[PBEsol+D3(BJ)] H5NCl2 (Imm2): polycrystalline shear modulus in the Voigt-Reuss-Hill approximation = 5.77 GPa, aggregate Young's modulus Y (VRH) = 15.55 GPa, Voigt-Reuss-Hill Poisson ratio ν_VRH = 0.347
[DFT (PBEsol)] HgCu2SiSe4 (I-42m): polycrystalline shear modulus in the Voigt-Reuss-Hill approximation = 25.07 GPa, aggregate Young's modulus Y (VRH) = 67.14 GPa, c11 = 92.25 GPa, c12 = 60.03 GPa, c13 = 59.17 GPa, c33 = 84.82 GPa